First-principles data

HISS predicts that a neutral Ti-on-Ir antisite (Ti_Ir) in TiIrO₄ in No. 31 (48-atom cell) has a density of states within about 0.4 eV of the Fermi energy of 0.141 states/eV per atom.
HISS gives a neutral Te interstitial in PbHgZn2Te4 in Pmm2 (32-atom cell) a computed widest DOS gap near the Fermi level E_F of 1.675 eV and a computed gap between the highest occupied and lowest unoccupied levels of 1.675 eV.
hybrid DFT (HSE06) gives Y substituting for La (Y_La) in La₂Au₃GaAl₄ in No. 21 (1 in 6) (remark: doubtful: it includes the strain energy of another functional's geometry) a substitutional energy of 0.38 eV.
DFT (r2SCAN) gives the (010) surface of Co4Pt3Ni in Immm (5.6 Å film) a density of states within about 0.2 eV of the Fermi energy of 0.855 states/eV per atom, a spin polarization near the Fermi level of -61.13 % and a maximum atom-resolved spin moment of 2.180 μ_B.